According to SCAN+rVV10, monoclinic Mg4Pt2Ag5Pd [Cm] (remark: doubtful: it includes the strain energy of another functional's geometry) has an E_form of -0.39 eV per atom.
At the DFT-PBEsol level, tetragonal ScPd4Au3 [I4/mmm] shows a lowest optical-branch frequency at the BZ center (negative for an imaginary mode) of 87.45 1/cm.
At the DFT (LDA) level, a sheet of WReTe4 [P-1] (2 layers) shows an electronic density of states near the Fermi level (within about 0.2 eV) of 0.326 states/eV per atom.
According to DFT-r2SCAN, a Ba-for-K substitution (Ba_{K}) in rhombohedral FrKCl2 [R-3m] (1 in 7) (remark: doubtful: the moment doesn't fit the electron count, so bands are partly filled on this k-mesh) has a theoretical largest spacing between adjacent energy levels near the Fermi level of 4.830 eV and a theoretical HOMO-LUMO energy gap ΔE_HL of 0.000 eV.
At the DFT (LDA) level, a neutral Li interstitial (Li_{i}) in rhombohedral Li2AgBiCl6 [R3] (30-atom cell) (remark: doubtful) shows a theoretical largest spacing between adjacent energy levels near the Fermi level of 1.352 eV.
At the DFT-PBEsol level, a (110) slab of inverse Heusler Fe2CoSi [F-43m] (5.9 Å film) shows an electronic density of states near the Fermi level (within about 0.2 eV) of 0.853 states/eV per atom, a spin polarization P close to the Fermi level of -29.20 % and a maximum local spin moment of 2.731 μ_B.
At the DFT-PBEsol level, monoclinic ordered Hf0.5Ti0.5Au [C2/m] shows an E_form of -0.46 eV per atom.
At the rev-vdW-DF2+SOC level, a sheet of trigonal Mn2CoO6 [P-31m] (1 layer) (remark: doubtful: the run may have ended in a false, metastable or unconverged electronic or spin state) shows an E_vac − E_VBM of 7.85 eV.
According to r2SCAN+rVV10, a (110) slab of tetragonal MgTiCuIn [P4mm] (4.3 Å film) has a surface energy per unit area of 1.29 J m-2.
At the optPBE-vdW level, a neutral Ar interstitial defect (Ar_{i}) in orthorhombic Ba3Ga2Si2 [Immm] (35-atom cell) shows an electronic density of states near the Fermi level (within about 0.4 eV) of 0.456 states/eV per atom.
According to HSE06+D3, monoclinic Ta3VS10 [Pm] has a density of 3.863 g/cm³, an average distance from each atom to its closest neighbor of 2.206 Å, a unit-cell edge length a of 6.164 Å, a lattice constant b of 4.479 Å, a lattice constant c of 14.24 Å and a lattice parameter β (conventional cell) of 90.26 °.
At the PET-OMat-S (machine-learned potential) level, a (0001) slab of hexagonal Sr3CoC3N3 [P6_3/m] (8.0 Å film) shows a surface energy per unit area of 0.45 J m-2.
According to DFT-HSE06, the (100) surface of Mg2Cd3Se2Te3 [Imm2] (8.9 Å film) (remark: doubtful: the cells may differ in a second way, such as a distortion that only some of them made, so their differences needn't come from the stated change) has an electron affinity of 3.65 eV.
According to EAM (force field), tetragonal Zr4Al [I4/m] has a volume of 22.6 Å^3/atom.
At the DFT-r2SCAN level, a Sn-for-Sc substitution (Sn_{Sc}) in tetragonal Ra2ScCuO4 [P4/mmm] (1 in 4) (remark: doubtful) shows a net spin magnetization integrated over the cell of 0.926 μ_B.
According to r2SCAN+rVV10+SOC, tetragonal HfMoN [P4/nmm] has a theoretical energy gap of 0.00 eV.
According to DFT-r2SCAN, a Cl-for-Br substitution (Cl_{Br}) (next to 3 Na and 3 Sn) in a sheet of NaSnBr3 (1 in 12) has a unit-cell edge length a of 4.258 Å, a lattice constant b of 7.389 Å, a thickness d from the bottommost to the topmost atom of 7.191 Å, an average distance from the dopant site to its 6 nearest neighbors of 3.094 Å and a per-atom area change ΔA/A_0 of -1.024 %.
At the DFT-HSE06 level, a neutral O vacancy defect (Vac_{O}) (site 3 of 4) in monoclinic YScGe2O7 [C2] (33-atom cell) shows a largest displacement of a host atom of 0.482 Å.
According to DFT-PBEsol, the (100) surface of Th2Pd2In [P4/mbm] (11.7 Å film) has a surface energy per unit area of 1.65 J m-2.
At the DFT-HSE06 level, a (110) slab of tetragonal HfTiMoCu [P4mm] (4.6 Å film) shows a theoretical energy gap of 0.00 eV.
At the DFT-r2SCAN level, a neutral Ni vacancy defect (Vac_{Ni}) in orthorhombic NiAu4Cu3 [Pmmm] (32-atom cell) shows a mean radial displacement of the defect's first coordination shell (positive outward) of -0.013 Å and a largest displacement of a host atom of 0.056 Å.
According to PBEsol+SOC, an Au-for-Mg substitution (Au_{Mg}) in double perovskite MgLa2GeO6 (1 in 7) has a net spin magnetization integrated over the cell of 0.953 μ_B, a maximum local spin moment of 0.464 μ_B and a maximum magnitude of the site-projected orbital moment of 0.307 μ_B.
According to PET-MAD-S 1.6+D3(BJ) (machine-learned potential), cubic Fr2KYBr6 [Fm-3m] has a lowest optical-branch frequency at the BZ center (negative for an imaginary mode) of 10.26 1/cm.
According to DFT (LDA), the (11-20) surface of Ti3Pt2NiGe3 [P3m1] (8.2 Å film) (remark: doubtful: the gap is so narrow that the bands may be crossed or inverted) has a theoretical E_g (direct) of 0.099 eV.